{"compound": "C2H5 adsorbed on W(110)", "system": "1.14 nm² cell", "method": "rev-vdW-DF2", "eΦ at an adsorbate coverage of 0.9 per nm² [eV]": 4.41, "mean Bader partial charge summed over each adsorbate, at 0.9 adsorbates per square nanometer [e]": -0.50, "eΦ at an adsorbate coverage of 2.6 per nm² [eV]": 3.50, "mean Bader partial charge summed over each adsorbate, at 2.6 adsorbates per square nanometer [e]": -0.55, "eΦ at an adsorbate coverage of 3.5 per nm² [eV]": 3.27, "mean Bader partial charge summed over each adsorbate, at 3.5 adsorbates per square nanometer [e]": -0.58}
{"compound": "cobalt disilicide", "space_group": "No. 225", "system": "free-standing 1.01 nm diameter [110] nanowire, 24 atoms per repeat, as Co8Si16", "method": "DFT-r2SCAN", "remark": "this method missed its lab check on elements' work functions; magnetic here, unlike the bulk, perhaps spuriously", "work function Φ [eV]": 4.75}
{"compound": "bare TiN(100) slab", "system": "full inhibitor layer of pentanenitrile (bound by BuCN → C5H8N* + ½ H2), 1.78 nm² cell, 2.8 molecules per nm²", "method": "r2SCAN+rVV10", "work function Φ [eV]": 3.51}
{"compound": "N(CH3)2 adsorbed on Mo(110)", "system": "1.12 nm² cell", "method": "rev-vdW-DF2", "remark": "the surface itself rearranges; a forced packing, past saturation", "eΦ at an adsorbate coverage of 7.1 per nm² [eV]": 2.89, "mean Bader partial charge summed over each adsorbate, at 7.1 adsorbates per square nanometer [e]": -0.55}
{"compound": "pseudomorphic Mo on Ir(111)", "system": "2 monolayers", "method": "r2SCAN+rVV10", "Φ [eV]": 5.23, "nearest-neighbor distance from the first layer to substrate Ir [angstrom]": 2.68, "Bader charge q per atom, first atomic layer [e]": 0.41, "top-layer spin magnetic moment per atom (Hirshfeld, absolute value) [μ_B]": 0.00, "top-layer d-band center, εd − EF [eV]": 0.00}
{"compound": "pseudomorphic Co on Nb(110)", "system": "3 monolayers", "method": "r2SCAN+rVV10", "Φ [eV]": 4.20, "nearest-neighbor distance from the first layer to substrate Nb [angstrom]": 2.57, "Bader charge q per atom, first atomic layer [e]": -0.32, "top-layer spin magnetic moment per atom (Hirshfeld, absolute value) [μ_B]": 2.12, "top-layer d-band center, εd − EF [eV]": -1.88}
{"compound": "IrSi(011) (Si termination, axes b < a < c) with an OH adlayer", "system": "1.57 nm² cell", "method": "rev-vdW-DF2", "remark": "the surface itself rearranges", "eΦ at an adsorbate coverage of 10.2 per nm² [eV]": 5.03, "mean Bader partial charge summed over each adsorbate, at 10.2 adsorbates per square nanometer [e]": -0.76}
{"compound": "aluminum", "space_group": "No. 225", "system": "free-standing 0.92 nm thick (111) film, 4 atomic layers", "method": "PBEsol on rescaled r2SCAN geometries", "remark": "this method missed its lab check on elements' work functions", "work function Φ [eV]": 4.11}
{"compound": "one Co atom on free-standing graphene with a divacancy whose 4 rim atoms are each terminated by one H", "system": "where it lands, in a periodic sheet of 74 atoms", "method": "r2SCAN+rVV10", "work function of the face carrying the atom [eV]": 4.10}
{"compound": "pseudomorphic Ni/Cu(100)", "system": "3 monolayers", "method": "r2SCAN+rVV10", "Φ [eV]": 4.97, "nearest-neighbor distance from the first layer to substrate Cu [angstrom]": 2.48, "Bader charge q per atom, first atomic layer [e]": -0.03, "top-layer spin magnetic moment per atom (Hirshfeld, absolute value) [μ_B]": 0.78, "top-layer d-band center, εd − EF [eV]": -1.57}
{"compound": "C2H4 adlayer on Si-terminated MnP-type RhSi(011) (b < a < c)", "system": "1.58 nm² cell", "method": "rev-vdW-DF2", "remark": "a forced packing, past saturation; lies above a mixture of thinner and denser layers in rev-vdW-DF2", "eΦ at an adsorbate coverage of 5.7 per nm² [eV]": 4.01, "mean Bader partial charge summed over each adsorbate, at 5.7 adsorbates per square nanometer [e]": -0.67}
{"compound": "CH3O-covered Ni-terminated δ-Ni2Si(100), indexed with b < a < c", "system": "1.05 nm² cell", "method": "rev-vdW-DF2", "remark": "the surface itself rearranges", "eΦ at an adsorbate coverage of 8.6 per nm² [eV]": 3.18, "mean Bader partial charge summed over each adsorbate, at 8.6 adsorbates per square nanometer [e]": -0.73, "eΦ at an adsorbate coverage of 9.6 per nm² [eV]": 3.22, "mean Bader partial charge summed over each adsorbate, at 9.6 adsorbates per square nanometer [e]": -0.73}
{"compound": "NO adsorbed on Ir(211)", "system": "1.09 nm² cell", "method": "rev-vdW-DF2", "eΦ at an adsorbate coverage of 0.9 per nm² [eV]": 5.45, "mean Bader partial charge summed over each adsorbate, at 0.9 adsorbates per square nanometer [e]": -0.27, "eΦ at an adsorbate coverage of 3.7 per nm² [eV]": 5.67, "mean Bader partial charge summed over each adsorbate, at 3.7 adsorbates per square nanometer [e]": -0.33, "eΦ at an adsorbate coverage of 5.5 per nm² [eV]": 5.95, "mean Bader partial charge summed over each adsorbate, at 5.5 adsorbates per square nanometer [e]": -0.37}
{"compound": "initially bare Ru(10-10), after adsorbing 26.2 O per nm²", "system": "0.92 nm² cell", "method": "rev-vdW-DF2//r2SCAN+rVV10", "remark": "a rebuilt layer, which a real surface needn't reach; r2SCAN+rVV10 missed its lab check on level shifts; r2SCAN+rVV10's magnetism here may be an artefact", "work function Φ [eV]": 5.79, "shift in work function (ΔΦ) caused by the surface modification [eV]": 0.78}
{"compound": "one Mo atom on free-standing graphene with a single C vacancy whose 3 rim atoms are replaced by N", "system": "where it lands, in a periodic sheet of 71 atoms", "method": "r2SCAN+rVV10", "work function of the face carrying the atom [eV]": 3.64}
{"compound": "single Pt atom on free-standing graphene with a six-atom vacancy (one ring removed) whose 6 edge atoms are each terminated by one F", "system": "where it lands, in a periodic sheet of 72 atoms", "method": "r2SCAN+rVV10", "work function of the face carrying the atom [eV]": 4.17}
{"compound": "adlayer of atomic Si on Si-terminated PtSi(011) (axes b < a < c)", "system": "1.58 nm² cell", "method": "rev-vdW-DF2", "remark": "the surface itself rearranges; lies above a mixture of thinner and denser layers in rev-vdW-DF2", "eΦ at an adsorbate coverage of 7.6 per nm² [eV]": 4.64, "mean Bader partial charge summed over each adsorbate, at 7.6 adsorbates per square nanometer [e]": 0.25}
{"compound": "single Mg adatom on freestanding graphene with a four-atom hole (one C and its three neighbours) passivated by one H per rim atom (6 rim atoms)", "system": "where it lands, in a periodic sheet of 74 atoms", "method": "r2SCAN+rVV10", "work function of the face carrying the atom [eV]": 4.22}
{"compound": "TiSi2", "space_group": "Fddd", "system": "free-standing 0.95 nm diameter [010] nanowire, with a the shortest axis and c the longest, 42 atoms per repeat, as Ti14Si28", "method": "RPBE on rescaled r2SCAN geometries", "remark": "this method missed its lab check on elements' work functions; partly reconstructed from the ideal cut", "work function Φ [eV]": 3.80}
{"compound": "pseudomorphic W/Ir(110)", "system": "1 monolayer", "method": "r2SCAN+rVV10", "Φ [eV]": 4.31, "nearest-neighbor distance from the first layer to substrate Ir [angstrom]": 2.60, "Bader charge q per atom, first atomic layer [e]": 0.75, "top-layer spin magnetic moment per atom (Hirshfeld, absolute value) [μ_B]": 0.00, "top-layer d-band center, εd − EF [eV]": -0.25}
{"compound": "an adlayer of Al(CH3) on Al/Co-terminated CoAl(110)", "system": "0.91 nm² cell", "method": "rev-vdW-DF2", "eΦ at an adsorbate coverage of 4.4 per nm² [eV]": 4.38, "mean Bader partial charge summed over each adsorbate, at 4.4 adsorbates per square nanometer [e]": 0.93, "eΦ at an adsorbate coverage of 6.6 per nm² [eV]": 4.23, "mean Bader partial charge summed over each adsorbate, at 6.6 adsorbates per square nanometer [e]": 0.94, "eΦ at an adsorbate coverage of 7.7 per nm² [eV]": 4.14, "eΦ at an adsorbate coverage of 8.8 per nm² [eV]": 4.13}
{"compound": "an adlayer of CHC on Al-terminated θ-CuAl2(001)", "system": "1.46 nm² cell", "method": "rev-vdW-DF2", "eΦ at an adsorbate coverage of 0.7 per nm² [eV]": 4.09, "mean Bader partial charge summed over each adsorbate, at 0.7 adsorbates per square nanometer [e]": -2.63}
{"compound": "initially bare Cu(110), after adsorbing 16.7 H per nm²", "system": "0.72 nm² cell", "method": "RPBE//r2SCAN+rVV10", "remark": "a rebuilt layer, which a real surface needn't reach; r2SCAN+rVV10 missed its lab check on level shifts", "work function Φ [eV]": 4.37, "shift in work function (ΔΦ) caused by the surface modification [eV]": 0.07}
{"compound": "pseudomorphic Ir/Rh(110)", "system": "2 monolayers", "method": "r2SCAN+rVV10", "remark": "the slab's magnetism may be an artefact", "Φ [eV]": 5.13, "nearest-neighbor distance from the first layer to substrate Rh [angstrom]": 2.74, "Bader charge q per atom, first atomic layer [e]": -0.03, "top-layer spin magnetic moment per atom (Hirshfeld, absolute value) [μ_B]": 0.04, "top-layer d-band center, εd − EF [eV]": -2.34}
{"compound": "molybdenum phosphide", "space_group": "No. 187", "system": "free-standing 1.12 nm thick (10-10) film, 8 atomic layers, unlike faces with the top one P-terminated, with 9.7 H atoms/nm² adsorbed in an ordered layer on the top face", "method": "RPBE on rescaled r2SCAN geometries", "remark": "this method missed its lab check on elements' work functions", "(Φ_top + Φ_bottom)/2 [eV]": 4.04}
{"compound": "Mo3Si(110)-Si surface carrying an atomic Cl adlayer", "system": "1.35 nm² cell", "method": "rev-vdW-DF2", "remark": "the surface itself rearranges; at best metastable in rev-vdW-DF2; may be far too high, as forms that rebuild the surface were set aside", "eΦ at an adsorbate coverage of 13.3 per nm² [eV]": 5.62, "mean Bader partial charge summed over each adsorbate, at 13.3 adsorbates per square nanometer [e]": -0.65}
{"compound": "an adlayer of AlCl on Al-terminated Al3Ti(110)", "system": "1.4 nm² cell", "method": "rev-vdW-DF2", "eΦ at an adsorbate coverage of 7.1 per nm² [eV]": 4.89, "eΦ at an adsorbate coverage of 10.0 per nm² [eV]": 5.65, "mean Bader partial charge summed over each adsorbate, at 10.0 adsorbates per square nanometer [e]": -0.15}
{"compound": "initially bare NiSi(010) surface (Pnma, shortest axis b) at an adsorbed Br coverage of 0.9 nm⁻²", "system": "1.13 nm² cell", "method": "rev-vdW-DF2//r2SCAN+rVV10", "remark": "the starting surface has a lower form", "work function Φ [eV]": 5.03, "shift in work function (ΔΦ) caused by the surface modification [eV]": 0.16}
{"compound": "pseudomorphic Mg on a WSe2 monolayer", "system": "1 monolayer", "method": "r2SCAN+rVV10", "Φ [eV]": 3.16, "nearest-neighbor distance from the first layer to substrate Se [angstrom]": 2.83, "top-layer spin magnetic moment per atom (Hirshfeld, absolute value) [μ_B]": 0.00}
{"compound": "Ag", "space_group": "Fm-3m", "system": "free-standing 0.77 nm diameter [111] nanowire, 19 atoms per repeat", "method": "PBEsol on rescaled r2SCAN geometries", "remark": "this method missed its lab check on elements' work functions; may not be converged in k-points", "work function Φ [eV]": 4.37}
{"compound": "pseudomorphic Nb on Ag(111)", "system": "3 monolayers", "method": "r2SCAN+rVV10", "Φ [eV]": 4.80, "nearest-neighbor distance from the first layer to substrate Ag [angstrom]": 2.94, "Bader charge q per atom, first atomic layer [e]": 0.21, "top-layer spin magnetic moment per atom (Hirshfeld, absolute value) [μ_B]": 0.00, "top-layer d-band center, εd − EF [eV]": 0.89}
{"compound": "one Bi atom on free-standing monolayer 1H-NbS2 with one S vacancy in the upper face", "system": "where it lands from above, in a periodic sheet of 47 atoms", "method": "rev-vdW-DF2", "work function of the face carrying the atom [eV]": 5.77}